| Formula | Symmetry | Theory | Net moment [μB/atom] |
|---|---|---|---|
| Ni3VMg2Sb3 | Imm2 | DFT-PBE | 0.00 |
| Pa2Ru5B4 | Fmmm | DFT-r2SCAN | 0.00 |
| GaAuAg2F6 | P2_1/c | r²SCAN+rVV10 | 0.00 |
| Fe4MgKAs4 | P4/mmm | DFT-r2SCAN | 0.00 |
| KSi2BO6 | P1 | DFT-PBEsol | 0.00 |
| W3ReC3 | P3m1 | r²SCAN+rVV10 | 0.00 |
| LiCr2N2 | I4/mmm | DFT-r2SCAN | 0.00 |
| CsB2F7 | Pc | r²SCAN0 | 0.00 |
| Ra3AsAtI2 | Pmmm | DFT-r2SCAN | 0.00 |
| Rb3ScF6 | Fm-3m | DFT-PBE | 0.00 |
| BaRh2SnAs | I4mm | DFT-r2SCAN | 0.00 |
| Ni3Co2Ce | Cmmm | DFT-r2SCAN | 0.53 |